Simulation summary

Task: estimate the DFT-LDA result for Ca2TeCl2 in P-3m1.
Answer: lowest optical phonon at the zone centre (negative if imaginary) 114.4 cm⁻¹

Task: estimate the GGA-PBEsol result for Al2GaInO6 in C2/c.
Answer: lowest optical phonon at the zone centre (negative if imaginary) 54.08 cm⁻¹